Simulation summary

Fe₂MgBr₆ (space group Pnnm, #58)
functional: r2SCAN+U+rVV10
transport spin polarization for the optimal current direction: 0.0 %
largest altermagnetic band splitting: 0.00 eV
avg. altermagnetic splitting ΔE_avg: 0.000 eV
energy of the lowest non-altermagnetic order relative to the lowest altermagnetic order: -0.2 meV per magnetic atom